| Compound | Space group | Case | Functional | Remark | ω_max(Γ) [cm^-1] |
|---|---|---|---|---|---|
| L12 TaCo3 | Pm-3m | +1.5% biaxial strain in the (001) plane | vdW-DF3-opt1 | without LO-TO splitting | 262 |